## monoclinic Ga2B2AsBi3 in No. 5
PBEsol results
density of states within about 0.2 eV of the Fermi level: 0.031 states/eV per atom

## trigonal CaLaAuCu in No. 156, in the CaLaIrCu lattice
r2SCAN results
density of states within about 0.2 eV of the Fermi level: 0.872 states/eV per atom
mean Fermi velocity: 2.856 10⁵ m/s
Drude plasma energy (mean over directions): 3.361 eV
Drude plasma energy (in the basal plane): 3.431 eV
Drude plasma energy (along c): 3.216 eV
resistivity times mean free path, ρλ (mean over directions): 15.10 10⁻¹⁶ Ω m²

## cubic ErCu4Zn in No. 216, in the ScCu4Zn lattice
LDA+U results
density of states within about 0.2 eV of the Fermi level: 0.504 states/eV per atom
spin polarisation near the Fermi level: -5.94 %
largest spin moment on one atom: 2.950 μB

## hexagonal Zr2S in No. 194
r2SCAN results
density of states within about 0.2 eV of the Fermi level: 0.385 states/eV per atom

## orthorhombic Lu2AlSi2 in No. 71
r2SCAN results
density of states within about 0.2 eV of the Fermi level: 0.429 states/eV per atom
Drude plasma energy (mean over directions): 4.535 eV
resistivity times mean free path, ρλ (mean over directions): 14.93 10⁻¹⁶ Ω m²

## tetragonal CaZnN in No. 131
HSE06 results
density of states within about 0.2 eV of the Fermi level: 0.351 states/eV per atom

## trigonal Nb3Ta2Mo4 in No. 164
r2SCAN results
remark: doubtful
density of states within about 0.2 eV of the Fermi level: 0.690 states/eV per atom

## tetragonal CuTa2Sb3 in No. 115
WC results
density of states within about 0.2 eV of the Fermi level: 0.560 states/eV per atom

## rhombohedral Pt2SSeTe2 in No. 160
rVV10 results
density of states within about 0.2 eV of the Fermi level: 0.631 states/eV per atom

## rhombohedral Zr2ZnC in No. 166
vdW-DF3-opt1 results
density of states within about 0.2 eV of the Fermi level: 0.351 states/eV per atom
mean Fermi velocity: 4.572 10⁵ m/s

## trigonal HfNbSi2C4 in No. 156, (0001)-plane biaxial strain: -2.25%
mBEEF results
density of states within about 0.2 eV of the Fermi level: 0.369 states/eV per atom
energy relative to the unstrained cell: 15.47 meV/atom
mean in-plane stress, positive in tension: -8.963 GPa

## cubic CaZn in No. 221
HSE12s results
density of states within about 0.2 eV of the Fermi level: 0.630 states/eV per atom
mean Fermi velocity: 7.308 10⁵ m/s

## monoclinic cobalt digermanide (CoGe2) in No. 12
HSE06 results
density of states within about 0.2 eV of the Fermi level: 0.342 states/eV per atom

## cubic TiHfCr4 in No. 216
HSE06 results
density of states within about 0.2 eV of the Fermi level: 0.355 states/eV per atom
shear modulus (Hill average): 72.93 GPa
Young's modulus (Hill average): 197.1 GPa
elastic constant C11: 292.4 GPa
elastic constant C12: 185.4 GPa
elastic constant C44: 89.74 GPa

## tetragonal TiRh2Ge2 in No. 139, (001)-plane biaxial strain: +3%
r2SCAN+rVV10 results
density of states within about 0.2 eV of the Fermi level: 0.674 states/eV per atom

## monoclinic Ag3PdNi in No. 10
HSE12 results
density of states within about 0.2 eV of the Fermi level: 0.230 states/eV per atom
largest spin moment on one atom: 1.049 μB